Computed values

r2SCAN predicts that AgRhF6 in P21/c has a conduction-band density-of-states effective mass of 7.5 m0, a N_C (300 K) of 5.1e+20 per cm³, a spacing of the two lowest conduction bands in the spin channel of the CBM of 0.00 eV, an exchange splitting between the conduction band minima of the two spin channels of 2.05 eV, an effective mass of a hole (m*_h) of 5.3 m0 and a hole DOS effective mass of 3.4 m0. r2SCAN gives RhSn2 in Cmce an average partial charge on rhodium by Bader partitioning of -0.88 e and an average partial charge on tin by Bader partitioning of 0.44 e. r2SCAN+SOC gives WFe4Ni in F-43m a spin magnetisation of 1.27 T. r2SCAN predicts that Y6Ag5Zn in Cmmm has a real part ε_1 of the complex permittivity for 633 nm light of -3.1 and an ε″(633 nm) of 7.8. r2SCAN gives LaNiCuAl2 in P4/nmm a worst-axis ρ_0λ of 25.9 ×10⁻¹⁶ Ω m². r2SCAN shifted to the HSE06 gap gives SrGaGeH in P3m1 a calculated offset of the absorption onset above the band gap of 0.33 eV, a direct absorption onset at α = 10 μm⁻¹ of 1.94 eV, a direct absorption coefficient at 589 nm of 17 per μm and a photovoltaic efficiency limit of a 0.5 μm film from direct optical transitions of 22.8 %. r2SCAN gives Au4Ga3Sn3 in P3m1 an Au-5d N(E_F) per eV per Au atom of 0.099, a Ga-4s N(E_F) per eV per Ga atom of 0.13, a Ga-4p N(E_F) per eV per Ga atom of 0.26, a Sn-5s N(E_F) per eV per Sn atom of 0.094 and a Sn-5p N(E_F) per eV per Sn atom of 0.37. r2SCAN+U gives FrVO(PO4) in P212121 a total magnetic moment per atom of 0.12 μB per atom.